Ga4GeSb2Te(001) surface (space group I-42m), terminated by half a layer of Ga, with 2 Sb beneath, from the bulk band edges | HSE06 | electron affinity χ: 3.70 eV
beta-FeP4 (space group C2/c), (131) surface, ending in P over P and Fe | r2SCAN | isotropic part of the surface stress tensor (positive for tension): 0.6 N/m